1. Sn$_{2}$Ge$_{11}$Si$_{3}$ (space group Pm), In-for-Ge substitution (site 7 of 11), substitution level 1/22: DFT (r2SCAN) computed E$_{LUMO}$ − E$_{HOMO}$ 0.000 eV
2. InAlPSb (space group R3m), neutral In-on-Al antisite (next to 3 P and 1 Sb), calculated in a cell of 32 atoms: r2SCAN+D3(BJ)-ATM computed E$_{LUMO}$ − E$_{HOMO}$ 0.000 eV